DFT results

amorphous HfO2 with 6.7 OH per nm², trimethylgallium adsorbed on a full inhibitor layer of butanethiol (bound by BuSH + OH* → C4H9S* + H2O; 3.3 per nm²), 1.19 nm² cell by r2SCAN+rVV10 (remark: not checked against measurements; one patch of a glass that a learned potential made) => molecular E_ads, negative for exothermic adsorption -0.97 eV
bare TiN(100), bis(acetylacetonato)dioxomolybdenum adsorbed on a full inhibitor layer of butanethiol (bound by BuSH → C4H9S* + ½ H2; 5.6 per nm²), 1.78 nm² cell by r2SCAN+rVV10 (remark: not checked against measurements; its electronic state is in doubt; the reference layer relaxed to a lower form) => molecular E_ads, negative for exothermic adsorption -0.62 eV
clean (0001) surface of ruthenium, tricarbonyl(trimethylenemethane)ruthenium adsorbed on a full inhibitor layer of (tert-butyl)(dimethylamino)dimethylsilane (bound by SiMe2(tBu)(NMe2) → SiC8H20N* + ½ H2; 1.9 per nm²), less one molecule per cell,, 1.57 nm² supercell by optB88-vdW//r2SCAN+rVV10 (remark: not checked against measurements) => molecular E_ads, negative for exothermic adsorption -2.54 eV